Computed values

## H-terminated Si(001)-(2×1), reaction GeH3SiH3(g) + H* → SiH3* + GeH4(g) (exchange with a surface group; the molecule's Si atom gives one of its own H atoms to the leaving group, and takes the surface's) at a surface Si atom, lateral cell size 2.36 nm²
r2SCAN+rVV10 results
Si···Si distance at the TS (bond formation): 3.24 angstrom
TS bond length of the new Si-H bond: 2.50 angstrom
TS bond length of the new H-Ge bond: 1.74 angstrom
saddle-point distance R(Si···Ge) of the bond broken in the reaction: 2.81 angstrom
transition-state Si-H bond length, shorter of the two bonds broken: 1.50 angstrom
interatomic Si-H distance at the TS for the longer of two bonds that break: 1.61 angstrom